Simulation summary

When Ga on In's site near the interface of amorphous HfO2 on amorphous In2O3 (3.1 Å into the amorphous In2O3 from interface 1) is calculated with HISS (remark: one site in one model; a metastable level in HSE06; the same calculation in HSE06 missed its lab check), the E_t − E_v (+1/0), a-In2O3 is 1.40 eV.